Simulation summary

## Au6Cs4S5 (space group #157)
PBE results
net moment: 0.00 μB/atom

## As2LiNbNi2 (space group #160)
r2SCAN results
net moment: 0.00 μB/atom

## K2TiS3 (space group Cmc21)
PBE results
net moment: 0.00 μB/atom

## Bi2Si2O7 (space group C2)
r2SCAN results
net moment: 0.00 μB/atom

## Cs2CdBr2Cl2 (space group I4/mmm)
r2SCAN+rVV10 results
net moment: 0.00 μB/atom

## BiCl6Rb3 (space group #225)
r2SCAN+rVV10 results
net moment: 0.00 μB/atom

## AsCdK (space group #129)
HSEsol results
net moment: 0.00 μB/atom

## LiGa3 (space group Pm-3m)
r2SCAN results
net moment: 0.00 μB/atom

## Ra2MgUO6 (space group Fm-3m)
HSE06 results
net moment: 0.00 μB/atom

## BrHg4I7 (space group #25)
r2SCAN+D3 results
net moment: 0.00 μB/atom

## Au2GdMg (space group #225)
r2SCAN+rVV10 results
remark: the magnetic order is undecided
net moment: 0.00 μB/atom

## ZrCoGaAl4 (space group Pmm2)
r2SCAN results
net moment: 0.00 μB/atom

## rhombohedral O3PbZr (space group #160)
vdW-DF-cx results
net moment: 0.00 μB/atom

## Fe3Ni3O8 (space group #12)
r2SCAN results
net moment: 0.14 μB/atom

## I2PdRhTe2 (space group #12)
r2SCAN+rVV10 results
net moment: 0.00 μB/atom

## CsF7HI (space group #2)
PBE results
net moment: 0.00 μB/atom

## Er4Rh7Sn6 (space group #229)
PBE results
remark: 4f moments left out
net moment: 0.00 μB/atom

## Zr5BeSn3 (space group P63/mcm)
r2SCAN results
net moment: 0.00 μB/atom

## LaGdBe2O5 (space group P-1)
r2SCAN results
net moment: 0.00 μB/atom

## CuF6KZn (space group #166)
r2SCAN results
net moment: 0.00 μB/atom

## EuK4Si2Te6 (space group #146)
PBE results
net moment: 0.54 μB/atom

## NaO3P (space group #2)
r2SCAN0 results
net moment: 0.00 μB/atom

## CaCl6Cs2V (space group #225)
PBE results
net moment: 0.00 μB/atom

## AgCs2CuO2 (space group #12)
r2SCANh results
net moment: 0.00 μB/atom